First-principles data

* PdSe6I2 (P-1), sheet, 3 layers: rVV10 computed smallest direct gap 0.578 eV
* NiAg2Cu4 (I4mm): PBEsol (remark: without LO-TO splitting) highest zone-center phonon 261 cm-1
* Cu$_2$SnCl$_6$, Pd on the Cu site (PdCu) in a sheet, substituted fraction x = 1/8: HSE06 (remark: doubtful) computed widest gap near the Fermi level 1.639 eV
* zircon-type LuCrO$_4$: r2SCAN density of states within about 0.4 eV of the Fermi level 0.335 states/eV per atom, spin polarisation near the Fermi level 99.85 %, largest spin moment on one atom 0.877 μB